[WC] La2PdGe2 (C2/m): density of states within about 0.4 eV of the Fermi level = 0.642 states/eV per atom
[DFT-HSE06] RhPt2CuNi4 (I4/mmm): density of states within about 0.4 eV of the Fermi level = 0.409 states/eV per atom, spin polarisation near the Fermi level = -35.19 %, largest spin moment on one atom = 1.194 μB
[DFT-PBEsol] anti-Ruddlesden-Popper Na4OI2, (100) face, 4.6 Å film: surface energy = 0.26 J/m²
[PET-OMAD-S (machine-learned potential)] NbPt6Ga (P4/mmm), neutral vacant platinum site (VPt) (next to 4 Ga and 8 Pt), 32-atom cell, from the pure elements: formation energy = 1.43 eV
[BLYP] KMnCl3 (P4/mbm) (remark: not the ground state): formation energy = -1.78 eV per atom; vs lab value: KMnCl3 (phase not stated): formation enthalpy = -223.4 kcal/mol, or -1.938 eV/atom (298 K, solution calorimetry)
[DFT-PBEsol] ordered Ba1.5Sr0.5SnTe3 (P1): volume = 38.1 Å³ per atom
[PET-OMAD-S (machine-learned potential)] Au8Ga2Sb (C2/m): shear modulus (Hill average) = 12.74 GPa, Young's modulus (Hill average) = 36.88 GPa, Poisson's ratio (Hill average) = 0.448, longitudinal speed of sound in a polycrystal = 2.919 km/s, transverse speed of sound in a polycrystal = 0.900 km/s, elastic Debye temperature = 117.3 K
[DFT-r2SCAN] Fr2VOF5 (I4mm), (100) face, 6.3 Å film: electron affinity = 4.38 eV
[DFT-PBEsol] ordered LaPd2Ge1.5Si0.5 (P-4m2): density of states within about 0.4 eV of the Fermi level = 0.530 states/eV per atom
[DFT-PBEsol] BaIrP (Cmce), (001) face, 11.5 Å film: work function = 4.02 eV
[DFT-r2SCAN] rock-salt CaO (Fm-3m), Pt substituting for Ca, 1 in 16: net spin moment of the cell = 2 μB, largest spin moment on one atom = 1.292 μB
[DFT-PBEsol] Mn2Fe2Co3Ni9 (Pmm2): formation energy = -0.05 eV per atom